Crystal  Space group  Functional  Magnetic moment [μB/atom]
V$_2$Mg$_4$O$_9$  P$\bar{3}$c1  DFT (r2SCAN)  0.00
Ag$_2$MgCa$_6$  Immm  DFT (r2SCAN)  0.00
Sc3AsTe2  C2/m  r2SCAN+rVV10  0.00
Al$_3$Co$_4$Fe  Im$\bar{3}$m  revTPSS  0.62
Co$_3$MnGe$_2$  P$\bar{3}$m1  DFT (r2SCAN)  1.01
Mo$_2$V$_3$B$_6$  Cmmm  DFT (r2SCAN)  0.00
MnFe6Al5  Cmmm  DFT (r2SCAN)  0.00
Au$_3$Sr$_2$Ba$_2$  Cmcm  DFT (r2SCAN)  0.00